Q: What does GGA-PBEsol give for MnCoGeSi (P21)?
A: The largest single-site spin moment (m_max) is 1.258 μB.

Task: estimate the r²SCAN result for GdTiGe (I4/mmm).
Answer: D(E) averaged from about 0.2 eV below to about 0.2 eV above E_F 0.360 states/eV per atom, spin polarization P close to the Fermi level 26.87 % and largest single-site spin moment (m_max) 7.036 μB

Q: What does GFN1-xTB (tight binding) give for Ti7C3N4 (I4mm) (at 3 GPa)?
A: The atomic volume is 9.4 Å^3/atom.

As measured, GeO2 (rutile, P42/mnm) has a band gap of 4.6 eV.
Task: estimate the HSE06+D3(BJ) result for α-PbO2-type germanium dioxide (Pbcn).
Answer: computed smallest direct gap 3.773 eV

Task: estimate the r²SCAN result for LiFeNb2O6 (Pmm2) (at 8 GPa).
Answer: D(E) averaged from about 0.2 eV below to about 0.2 eV above E_F 0.200 states/eV per atom, spin polarization P close to the Fermi level -70.87 % and largest single-site spin moment (m_max) 3.382 μB

Task: estimate the PBE+D3(BJ) result for CdI2-type platinum diselenide.
Answer: density of states at the Fermi energy 0.255 states/eV per atom and average Fermi velocity 4.039 10⁵ m/s

Q: What does GGA-PBE give for RhCu (Pmma) (-1.2% uniaxial strain along [010])?
A: The D(E) averaged from about 0.2 eV below to about 0.2 eV above E_F is 1.249 states/eV per atom, the average Fermi velocity is 2.646 10⁵ m/s, the spin polarization P close to the Fermi level is -12.66 % and the largest single-site spin moment (m_max) is 0.646 μB.

Q: What does MACE-MPA-0 (machine-learned potential) give for CdCuO2 (R3m) (+1% uniaxial strain along [0001], other dimensions held)?
A: The strain energy is 0.759 meV/atom and the uniaxial stress (tension positive) is 1.706 GPa.